Computed values

Formula & Symmetry & Theory & Result \\
\hline
chalcopyrite LiAlTe$_{2}$ & - & r2SCAN+rVV10 & second-order elastic constant C$_{11}$ 44.8 GPa; second-order elastic constant C$_{12}$ 20.9 GPa; second-order elastic constant C$_{13}$ 28.1 GPa; second-order elastic constant C$_{33}$ 44.0 GPa; second-order elastic constant C$_{44}$ 22.0 GPa; second-order elastic constant C$_{66}$ 15.5 GPa \\
C$_{22}$H$_{24}$CoN$_{4}$O$_{8}$ & #2 & r2SCAN+rVV10 & second-order elastic constant C$_{11}$ 24.8 GPa; second-order elastic constant C$_{12}$ 15.7 GPa; second-order elastic constant C$_{13}$ 12.1 GPa; second-order elastic constant C$_{22}$ 65.3 GPa; second-order elastic constant C$_{23}$ 18.8 GPa; second-order elastic constant C$_{33}$ 43.3 GPa \\